Calculated properties

formula, symmetry, case, method, remark, result
bare Mo(110), -, "reaction C5H7O2* + H2O → Hacac + OH* at a full inhibitor layer of acetylacetone (enol) (bound by Hacac → C5H7O2* + ½ H2; 3.3 per nm²), 1.54 nm² cell", rev-vdW-DF2//r2SCAN+rVV10, r2SCAN+rVV10 missed its lab check on layers' densities and losses; a higher saddle may lie on the way; the reference surface relaxed to a lower form, TS energy relative to separated reactants 0.50 eV
aqueous cleavage of the Si-Si bond of SiH2(OH)-SiH2BH3⁻ (a cluster model of boron-doped silicon) by F⁻, -, "associative pathway, 3 additional explicit waters, etchant concentration 1 mol/L", B3LYP-D4/C-PCM, this method missed its lab check; continuum solvation is poor at so high a charge, "Gibbs free energy rise ΔG (25 °C, between the two barrier-defining points of ωB97M-V) 146.8 kJ mol⁻¹"
Ir, Fm-3m, "in uniaxial strain normal to (100), lateral lattice held", r2SCAN meta-GGA, past the first instability in r2SCAN, true tensile stress σ at ε = 12% 49.9 GPa; true tensile stress σ at ε = 15% 55.2 GPa; true tensile stress σ at ε = 18% 58.2 GPa; true tensile stress σ at ε = 21% 59.4 GPa; true tensile stress σ at ε = 24% 59.3 GPa; true tensile stress σ at ε = 27% 58.4 GPa
amorphous 1:1:2 indium-gallium-zinc oxide, -, "O atom (bonded to 2 In and 2 Zn; 3.00 Å from the defect) at an O vacancy (charge +2; the missing O was bonded to 2 In and 2 Zn; nearest metals Zn at 2.1 Å, In at 2.1 Å, In at 2.5 Å, Zn at 2.7 Å and Zn at 3.3 Å)", HSE06 on r2SCAN geometries, such values missed their lab check; a learned potential made the glass, ¹⁷O quadrupolar coupling constant C_Q -1.84 MHz
O segregated at the Σ9 (221)[1-10] symmetric tilt grain boundary in fcc Rh, -, "Rh-site substitution at the loosest site, GB area per solute 0.87 nm²", r2SCAN meta-GGA, this method missed its lab check; the solute relaxes over 1 Å off that site, segregation energy with respect to the interstitial solute in bulk Rh (negative if bound) -0.58 eV
"SiO2 (amorphous, Si-CH3 coverage 4.1 nm⁻²)", -, "etch step (*O)3Si(CH3) + H2O(g) → (*O)3Si(OH) + CH4(g) (H2O replacing CH3), Si site with initial Si-O bond lengths of 1.61, 1.64 and 1.66 Å and Si-C of 1.84 Å, cleavage of the 1.84 Å bond, 1.45 nm² surface cell", transition-state theory on HSE06-D3(BJ)//r2SCAN+rVV10 with a ωB97M-V cluster correction, r2SCAN+rVV10 missed its lab check on barriers; may include the release of crowding strain; one patch of a glass that a learned potential made; one site of one small amorphous model, log10 of the forward rate per vacant site (s⁻¹) from the gas at a reactant partial pressure of 1 Torr and 25 °C -30.2; log10 of the forward rate per vacant site (s⁻¹) from the gas at a reactant partial pressure of 1 Torr and 250 °C -16.4; log10 of the forward rate per vacant site (s⁻¹) from the gas at a reactant partial pressure of 1 Torr and 600 °C -8.9; log₁₀[k(25 °C)/s⁻¹] for reaction from the adsorbed complex -26.3; log₁₀[k(250 °C)/s⁻¹] for reaction from the adsorbed complex -10.3; log₁₀[k(600 °C)/s⁻¹] for reaction from the adsorbed complex -1.8
pentatitanium trisilicide, P63/mcm, "Co diffusing by the vacancy mechanism, Ti-site substitutional–vacancy pair, vacancy also on the Ti site", PBEsol on r2SCAN geometries, -, magnetic moment of Co at the transition state 0.0 μ_B
a-InGaZnO4 obtained at a quenching rate of 270 K ps⁻¹, -, "O atom (bonded to 3 In and 1 Ga; 3.29 Å from the defect) at an O vacancy (charge 0; the missing O was bonded to 2 In and 1 Ga; nearest metals Ga at 1.1 Å, In at 2.0 Å, In at 3.0 Å, Zn at 3.2 Å and In at 3.6 Å)", r2SCAN meta-GGA, not checked against measurements; a learned potential made the glass; includes a lasting rearrangement of the glass; with the core hole its sign may differ, "initial-state oxygen 1s core-electron binding energy minus its mean value in the film without defects 0.10 eV; O 1s binding energy shift in the initial-state approximation, relative to the same atom without the defect -0.27 eV"